First-principles data

When the (001) surface of monoclinic Ge5P12Se5 (space group P21/m) is calculated with r²SCAN+rVV10, the surface energy per unit area is 0.13 J/m².
We ran r²SCANh on rocksalt ScN and found that its magnetic moment per atom is 0.00 μ_B/atom.